Calculated properties

(001) slab of ZrO₂ in the monoclinic P21/c phase between shorted Rh(110) capacitor plates, 8 cation planes thick, clamped to the polar phase's lattice, twofold axis a along the polar phase's long axis, fcc Rh strained to fit the film, abrupt single-domain model; RPBE on r2SCAN+rVV10 geometries (remark: the same calculation in HSE06 missed its lab check); electron barrier (mean of both interfaces) 1.22 eV; hole barrier (mean of both interfaces) 2.54 eV
InGaZnO₄, PKA on the O sublattice, layered, Ga/Zn-ordered structure, axes b < a < c, bonded to 2 Ga and 2 Zn, 182-atom cell at 0 K, kicked about 3° off [010], 33° from pointing at a bonded neighbour, on a line that passes 0.2 Å from the O atom 3.3 Å ahead, one trajectory after a recoil of 17.2 eV; r2SCAN (remark: not checked against measurements); energy stored in the relaxed damage 5.80 eV
zinc-blende InAs (F-43m), Bi on As's site, neutral; HSE06 (partly with r2SCAN force constants) + T-matrix and Boltzmann transport (remark: the same calculation in r2SCAN missed its lab check); threshold defect concentration (lowering the lattice thermal conductivity at 300 K by 10%) 4.7e+18 cm⁻³; threshold defect concentration (lowering the lattice thermal conductivity at 300 K by 50%) 1.4e+20 cm⁻³
α-cristobalite SiO₂(101) surface with 4.9 single silanol groups per nm², C atom (in C8H23OSb2Si2; bonded to 3 H and Si; one of 6 alike) of the adsorbed product of the step O-Sb(OEt)2* + Sb(SiMe3)3 → O-Sb(OEt)(Sb(SiMe3)2)* + SiMe3(OEt) (earlier: Sb(OEt)3 binds at O-H and loses OEt as EtOH), coverage 0.61 per nm²; r2SCAN ΔSCF on r2SCAN+rVV10 geometries (remark: not checked against measurements; the product may have lower forms); initial-state part of the C 1s shift (relative to C bonded to 3 H and Si in gaseous Sb(SiMe3)3) 0.74 eV
Si (Fd-3m, #227), cleavage fracture on a (111) plane decorated with P_Si substitutional defects, 3.9 P per nm² or 1 per 2 primitive cells of the plane, neutral cell, cut between atomic planes 2.36 Å apart; r2SCAN; rigid separation energy (at a rigid opening of 2.2 Å) 2.099 J/m²; rigid separation energy (rigidly separated, far apart) 2.204 J/m²
cleavage by aqueous H₂SO₄ of the Ti–N bond in a Ti(OH)₃-NHTi(OH)₃ cluster modeling the oxidized surface of titanium nitride, 3 further explicit waters, etchant at 1 mol/L, its parts already together, a path on which the metal first binds the new group; r2SCAN-D4/SMD//B3LYP-D4 (remark: this method missed its lab check; the metal has fewer neighbors than in many solids, so may react far more easily than its film; the metal may hold too few waters; ωB97M-V's barriers on metals are below measured ones; forms with a further bridge, which can be much lower, were left out); Gibbs energy barrier at 25 °C (largest rise from the reactants or any minimum reached first) 27.0 kJ/mol; log10 of the Eyring rate per bond in s⁻¹ (25 °C, 1 mol/L of preassociated etchant) 8.1
Si₂CN₄ (Aea2, #41), calcium dopant on a silicon site; DD-RSH-CAM (remark: a further charge may be stable); lowest stable charge -2 e
MgO (Fm-3m, #225), gallium dopant on a magnesium site complexed with a scandium dopant on a magnesium site, charge -1, spin 1/2, about C2v symmetry, nucleus: O with 5 Mg at 2.03 to 2.13 Å and 1 Sc at 2.20 Å, 2.2 Å from the atom with the most spin, mean of 2 alike; HSE06; principal ¹⁷O hyperfine value (smallest in size) 2.78 MHz; principal ¹⁷O hyperfine value (middle in size) 3.32 MHz; principal ¹⁷O hyperfine value (largest in size) -11.1 MHz; core-polarization part of the isotropic ¹⁷O hyperfine coupling 2.60 MHz
bare Ge(100) slab with p(2×2) dimer buckling, surface Ge atom (bonded to 3 Ge, and to Cl of the adsorbate; 0.5 Å below the adsorbate-free surface's top heavy atom) beside reacted Si2Cl6 (split into Cl5Si2 (on Ge) and Cl (on Ge)), coverage 0.78 per nm²; r2SCAN on r2SCAN+rVV10 geometries (remark: other products may be lower); Bader charge of Ge (ground state) 0.45 e; Bader charge of Ge (with the core hole, counting its charge) 0.19 e
one N atom on free-standing graphene with a Stone-Wales defect; rev-vdW-DF2 on r2SCAN+rVV10 geometries (remark: r2SCAN+rVV10 missed the one such barrier measured; bonds of the sheet break open; a trap on the path costs more to leave; only between two bound sites, not for getting free; leaving the opening costs more; partly strain, at r2SCAN+rVV10's lattice constant); barrier to pass through the sheet from where it lands 1.29 eV
β-Ga₂O₃ (C2/m, #12), nitrogen dopant on an oxygen site complexed with a zinc dopant on a gallium site, charge +3, spin 1/2, on the Ga site with 4 O at a mean 1.84 Å and the O site with 3 Ga at a mean 1.91 Å, about Cs symmetry, nucleus: Ga with 4 O at 1.78 to 1.97 Å, 2.64 Å from the atom with the most spin, mean of 2 alike; HSE06; quadrupole coupling eQVzz/h of ⁶⁹Ga 45.9 MHz; field-gradient asymmetry η 0.36; net spin on the atom (in its Voronoi cell) 0.011 electrons; net s spin on the atom (in its PAW sphere) 0.004 electrons; net p spin on the atom (in its PAW sphere) 0.007 electrons; net d spin on the atom (in its PAW sphere) 0.004 electrons
gas-phase metathesis reaction Nb(N(CH₃)₂)5 + BH₃ ⟶ NbH(N(CH₃)₂)4 + BH₂N(CH₃)₂; transition-state theory with Eckart tunneling on PBE0-D3(BJ)//ωB97X-D3(BJ) (remark: not checked against measurements; in ωB97M-V at 300 °C it's limited by collisions, so only an upper bound; overstated, as the saddle lies below the reactants); log10 of the rate constant in cm³ molecule⁻¹ s⁻¹ (100 °C, high-pressure limit) -9.2; log10 of the rate constant in cm³ molecule⁻¹ s⁻¹ (200 °C, high-pressure limit) -9.2; log10 of the rate constant in cm³ molecule⁻¹ s⁻¹ (300 °C, high-pressure limit) -9.1; log10 of the rate constant in cm³ molecule⁻¹ s⁻¹ (400 °C, high-pressure limit) -9.1
monoclinic HfO₂, bromine dopant on an oxygen site, charge +2, spin 1/2, on the O site with 3 Hf at a mean 2.08 Å, about C1 symmetry, nucleus: Hf with 7 O at 2.04 to 2.30 Å, 2.12 Å from the atom with the most spin; HSE06 (remark: this charge is never the stable one; the isotropic part lacks core polarization); isotropic ¹⁷⁷Hf hyperfine coupling a -15.1 MHz; axial ¹⁷⁷Hf hyperfine coupling b (A∥ = a + 2b) -0.63 MHz
an Al vacancy with added H near the interface of amorphous Al2O3 on amorphous InGaZnO4, 1.8 Å into the amorphous Al2O3 from interface 1; HISS (remark: one site in one model; a metastable level in HSE06; the passivant doesn't stay bonded at the defect; its depth differs with its charge; the same calculation in HSE06 missed its lab check); transition level above valence band of amorphous InGaZnO4 (0/-1) 2.23 eV
4H-SiC (P6₃mc, #186), chlorine dopant on a carbon site complexed with a phosphorus dopant on a silicon site, 4H polytype, charge 0, on the C site with 4 Si at 1.88 to 1.90 Å and the Si site with 4 C at 1.89 to 1.90 Å, atom: P with 3 C at 1.81 Å and 3 Si at 2.47 Å, part of the defect; HSE06 ΔSCF on r2SCAN geometries (remark: such values missed their lab check, which had only other elements); core-level P 2p binding-energy shift (relative to P on Si's site at charge +1) -2.07 eV
corundum (Al₂O₃), hafnium dopant on an aluminum site complexed with a native oxygen interstitial, in its lowest form at each charge; DD-r2SCAN (remark: not checked against measurements); relaxation volume (charge +2, Fermi level at the valence band top) 19.8 Å³; relaxation volume (charge +2, Fermi level at the conduction band bottom) 35.9 Å³
monoclinic (P21/c) ZrO₂ supercell with 12.5 Al atoms per 100 cation sites and 3.12 compensating vacancies per 100 O sites, with the dopants filling consecutive cation planes stacked along [001] of the polar phase, stress-free, Zr28Al4O62 cell; r2SCAN+rVV10 (remark: the monoclinic phase is strongly distorted); monoclinic angle 99.5 degrees; volume per cation site 34.45 Å³
a-Ga-Zn-O (cation ratio Ga:Zn = 2:1), O atom (neighbours Ga at 1.79 Å (which has 4 O), Ga at 1.88 Å (4 O), Zn at 1.94 Å (4 O)), defect-free, quenched sample 8, 1 eV broadening, energy scale calibrated to ZnO's measured peak; r2SCAN with a full core hole (remark: such values missed their lab check; a learned potential made the glass); onset of the O K-edge absorption (where the cross-section reaches 0.25 Mb) 532.64 eV; centroid of the O K-edge absorption (over 528 to 548 eV) 538.66 eV; peak energy of the O K-edge absorption (1st of 2 peaks) 536.0 eV; peak energy of the O K-edge absorption (2nd of 2 peaks) 544.0 eV
gaseous SiCl3(NSi2H6), name: trichloro(disilylamino)silane; G0W0@ωB97X-D3(BJ)//ωB97X-D3(BJ) (remark: not checked against measurements); binding energy of occupied level 13 (counted from the highest, with levels of like energy grouped) 25.5 eV; binding energy of occupied level 14 (counted from the highest, with levels of like energy grouped) 26.0 eV; binding energy of occupied level 15 (counted from the highest, with levels of like energy grouped) 27.2 eV
bare cubic TaN(100), distorted, surface Ta atom (bonded to 5 N, and to F of the adsorbate; 0.7 Å below the adsorbate-free surface's top heavy atom) beside intact adsorbed CHF3, coverage 0.65 per nm²; r2SCAN on r2SCAN+rVV10 geometries (remark: the thin slab distorts; the surface is metastable, as it has a lower form); Bader charge of Ta (ground state) 1.80 e; Bader charge of Ta (with the core hole, counting its charge) 1.30 e
a-SiC:H (42 at.% H, Si₄₀C₄₄H₆₀), reaction Si-C + H2S → Si-SH + H-C of one molecule with one Si-C bond, at one 1.88 Å bond picked as typical, with the attacked Si bonded to 4 C, and the leaving C to 2 H and 2 Si at angles of 107°, 108° and 111° to the bond; rev-vdW-DF2 on r2SCAN+rVV10 geometries (remark: barely checked against measurements; the glass is a bond-switching model; probably about 0.2 eV too low, to judge by coupled cluster on molecules); transition-state energy (relative to the free gas and the empty glass) 2.60 eV; activation barrier (from the molecule's lowest state beside the bond) 2.81 eV
a-Ga-Zn-O (cation ratio Ga:Zn = 1:2), Zn atom (bonded to 4 O; 3.78 Å from the defect) at an O vacancy (charge 0; the missing O was bonded to 4 Zn; nearest metals Zn at 1.7 Å, Zn at 1.8 Å, Zn at 2.0 Å, Zn at 3.1 Å and Zn at 3.3 Å); r2SCAN (remark: not checked against measurements; a learned potential made the glass; with the core hole its sign may differ); initial-state Zn 1s binding-energy shift (relative to its element's mean in the defect-free film) -0.17 eV; initial-state Zn 1s binding-energy shift (relative to the same atom without the defect) 0.03 eV
a-As₂Se₃, reaction As-As + HCl → As-Cl + H-As of one molecule with one As-As bond, at one 2.52 Å bond picked as typical, with the attacked As bonded to 2 Se and 1 As, and the leaving As to 2 Se and 1 As at angles of 93° and 106° to the bond; transition-state theory on r2SCAN+rVV10 (remark: not checked against measurements; a learned potential made the glass; other bonds change too; the highest of 4 saddles; rough, as the saddle's unstable mode wasn't resolved; no tunnelling or back reaction); log10 of the prefactor in s⁻¹ (including the zero-point term, 900 °C) 12.5
bare GaAs(110), O atom (in H2O; bonded to 2 H, and to Ga of the surface; donating an H bond to O) of reacted H2O2 (split into H2O (on Ga) and O (on As and Ga)), coverage 0.74 per nm²; PBEsol ΔSCF on r2SCAN+rVV10 geometries (remark: not checked against measurements; other products may be lower); core-level O 1s binding-energy shift (relative to O bonded to H and O in gaseous H2O2) -2.56 eV
a-In-Ga-O (cation ratio In:Ga = 3:1), O atom (neighbours Ga at 1.86 Å (which has 4 O), Ga at 2.09 Å (6 O), In at 2.19 Å (6 O), In at 2.40 Å (6 O)), defect-free, quenched sample 6, rearranged to a lower form, 1 eV broadening, energy scale calibrated to ZnO's measured peak; r2SCAN with a full core hole (remark: not checked against measurements; a learned potential made the glass); peak cross-section of the O K-edge absorption (1st of 6 peaks) 0.77 Mb; peak cross-section of the O K-edge absorption (2nd of 6 peaks) 0.76 Mb; peak cross-section of the O K-edge absorption (3rd of 6 peaks) 0.85 Mb; peak cross-section of the O K-edge absorption (4th of 6 peaks) 0.98 Mb; peak cross-section of the O K-edge absorption (5th of 6 peaks) 0.52 Mb; peak cross-section of the O K-edge absorption (6th of 6 peaks) 0.38 Mb
aqueous cleavage of the Si-O bond of SiF-O at a corner of the prism Si6O9, on the edge between its two triangles, whose other corners bear H (a cluster model of SiO2) by acid hydrolysis with H3O⁺, 3 further explicit waters, etchant at 1 mol/L, associative path; ωB97M-V/SMD//B3LYP-D4 (remark: this method missed its lab check; in ωB97M-V/SMD it lies below a neighboring minimum, so is no barrier from that side; probably too high, as the hydronium must stay beside the bond); Gibbs energy of the third transition state relative to the separated reactants (H transfer, 25 °C) 90.3 kJ/mol
single cobalt adatom on tantalum (110) subjected to 3% in-plane biaxial compression; transition-state theory on PBEsol with r2SCAN+rVV10's prefactor (remark: not checked against measurements; functionals disagree on its spin); rate per path of hopping in the easiest direction (25 °C) 4500 s⁻¹; rate per path of hopping in the easiest direction (100 °C) 260000 s⁻¹; rate per path of hopping in the easiest direction (250 °C) 2.6e+07 s⁻¹; rate per path of hopping in the easiest direction (400 °C) 3.3e+08 s⁻¹
H_i in a-SnO₂, 156-atom sample no. 3, Fermi level at the conduction band minimum, against ½H2; HSE06 (relaxed in HSE06) (remark: a learned potential made the glass; not checked against measurements); formation energy at the most stable site (charge +1) -1.79 eV; formation energy at the most stable site (charge -1, counting only the hydride at -1) 0.87 eV
the aqueous cleavage of the Ga-N bond of GaCl2(H2O)-NHGa(OH)2(H2O) (a cluster model of GaN) by H2O2 (keeping its O-O bond), 3 further explicit waters, etchant at 1 mol/L, a path on which the metal first binds the new group; ωB97M-V/SMD//B3LYP-D4 (remark: this method missed its lab check; the change with temperature is unreliable; the metal has fewer neighbors than in many solids, so may react far more easily than its film; the metal may hold too few waters; ωB97M-V's barriers on metals are below measured ones; forms with a further bridge, which can be much lower, were left out); Gibbs energy barrier at 80 °C (largest rise from the reactants or any minimum reached first) 82.3 kJ/mol; log10 of the Eyring rate per bond in s⁻¹ (80 °C, 1 mol/L of etchant) 0.7
OH/NH-terminated β-Si₃N₄(0001) (6.0 OH/nm², 6.0 NH/nm²), etch step (*N)2Si(OH)2 + H2O(g) → (*N)Si(OH)3 + *NH (H2O breaking the Si-N back bond; once the site has reacted with 1 H2O; the site also has a dative bond to *NH2), 1.50 nm² cell; r2SCAN+rVV10 (remark: the surface is metastable, as it has a lower form); zero-point correction to the activation barrier (from the adsorbed state) -0.04 eV; zero-point correction to the transition-state energy (relative to the separated reactants) 0.07 eV; zero-point correction to the adsorption energy before reaction 0.11 eV
amorphous In-Ga-Zn oxide (In:Ga:Zn = 1:1:2), O atom (bonded to 2 Ga and 1 Zn; 3.43 Å from the defect) at an O vacancy (charge +2; the missing O was bonded to 2 Ga and 1 Zn; nearest metals Zn at 2.6 Å, Ga at 2.9 Å, Ga at 3.0 Å, Zn at 3.1 Å and Zn at 3.2 Å); LAK on r2SCAN geometries (remark: such values missed their lab check; a learned potential made the glass; includes a lasting rearrangement of the glass); quadrupole coupling C_Q of ¹⁷O 5.90 MHz
wurtzite GaN (P6₃mc, #186), phosphorus dopant on a nitrogen site complexed with an interstitial fluorine atom, charge +3, C1 symmetry, local vibrational mode: the 3rd highest of 5, mainly a stretch of Ga-P, in a phonon gap; r2SCAN (remark: the structure may be metastable in r2SCAN); share of the mode's kinetic energy (on the defect's P) 0.29; share of the mode's kinetic energy (on an N 1.71 Å from the defect's P) 0.26; share of the mode's kinetic energy (on an N 1.78 Å from the defect's P) 0.18; share of the mode's kinetic energy (on a Ga 2.15 Å from the defect's P) 0.11; share of the mode's kinetic energy (on a Ga 2.46 Å from the defect's P) 0.03; angle of the motion from the c axis (for the defect's P) 71 degrees